Computed values

According to DFT-PBEsol, ZrTaSiGe (Pmm2, No. 25) has a ρ_calc of 9.134 g/cm3, an average nearest-neighbour interatomic distance of 2.650 angstrom, a lattice parameter a of 3.712 angstrom, a lattice parameter b of 7.644 angstrom, a lattice parameter c of 4.778 angstrom and an average nearest-neighbor distance at the 12-coordinate Ta site of 2.892 angstrom.

According to DFT-PBEsol, ZnGeN₂ (P2₁/c, No. 14) has a ρ_calc of 5.773 g/cm3, an average nearest-neighbour interatomic distance of 1.890 angstrom, a lattice parameter a of 5.478 angstrom, a lattice parameter b of 6.374 angstrom, a lattice parameter c of 5.471 angstrom and a cell angle beta (conventional cell) of 91.17 °.

At the DFT-r2SCAN level, Ta₃Al₅ (P4/mmm, No. 123) shows a ρ_calc of 8.712 g/cm3, an average nearest-neighbour interatomic distance of 2.797 angstrom, a lattice parameter a of 3.956 angstrom, a lattice parameter c of 8.256 angstrom and an average nearest-neighbor distance at the 12-coordinate Al site of 2.838 angstrom.

At the PBE+D3(BJ) level, ScSbSTe₂ (R3m, No. 160) shows a ρ_calc of 5.531 g/cm3, an average nearest-neighbour interatomic distance of 2.793 angstrom, a lattice parameter a of 4.039 angstrom, a lattice parameter c of 28.95 angstrom and an average nearest-neighbor distance at the 6-coordinate Sc site of 2.902 angstrom.

At the DFT-PBEsol level, HfNbN₂ (P6̄m2, No. 187) shows a ρ_calc of 11.21 g/cm3, an average nearest-neighbour interatomic distance of 2.230 angstrom, a lattice parameter a of 2.990 angstrom, a lattice parameter c of 5.726 angstrom and an average nearest-neighbor distance at the 6-coordinate Nb site of 2.217 angstrom.

At the DFT-PBEsol level, ScTe (P63mc) shows a ρ_calc of 4.525 g/cm3, an average nearest-neighbour interatomic distance of 2.799 angstrom, a lattice parameter a of 4.141 angstrom, a lattice parameter c of 8.529 angstrom and a smallest separation between any scandium atom and another atom of 2.799 angstrom. As measured, ScTe (hexagonal, P63/mmc) has a density of 5.65 g/cm³ (298 K).

According to rev-vdW-DF2, SnS (P6₃mc, No. 186) has a ρ_calc of 4.767 g/cm3, an average nearest-neighbour interatomic distance of 2.705 angstrom, a lattice parameter a of 3.908 angstrom and a lattice parameter c of 7.943 angstrom. Experiment gives SnS (herzenbergite, Pnma) a density of 5.197 g/cm³ (calculated from cell, X-ray).

According to DFT-PBE, Au₂In (P6₃/mmc, No. 194) has a ρ_calc of 14.29 g/cm3, an average nearest-neighbour interatomic distance of 2.834 angstrom, a lattice parameter a of 4.850 angstrom, a lattice parameter c of 5.804 angstrom and an average distance from the Au site to its first coordination shell of 3.071 angstrom.